Simulation summary

Ca4IrN3 (space group No. 11); PBEsol; net moment: 0.00 μB/atom
KTlCN2 (space group No. 8); r2SCAN; net moment: 0.00 μB/atom
Cs3SbS4 (cesium thioantimonate(V)) (space group No. 160); r2SCAN+rVV10; net moment: 0.00 μB/atom
NaBI4 (space group No. 63); r2SCAN+rVV10; net moment: 0.00 μB/atom
TlSeCN (space group Pbcm); r2SCAN+rVV10; net moment: 0.00 μB/atom
RbK7GaSn (space group No. 156); r2SCAN; net moment: 0.05 μB/atom
K2TiS3 (space group C2/c); r2SCAN+rVV10; net moment: 0.00 μB/atom
L12 yttrium trialuminide; PBE; net moment: 0.00 μB/atom
CdPb3 (space group No. 221); r2SCAN; net moment: 0.00 μB/atom
Cu2GeTe3 (copper germanium telluride) (space group No. 44); r2SCAN+D4; net moment: 0.00 μB/atom
Li2YS2 (space group No. 164); r2SCAN+rVV10; net moment: 0.00 μB/atom
CuBe2GaSe4 (space group No. 82); r2SCAN; net moment: 0.00 μB/atom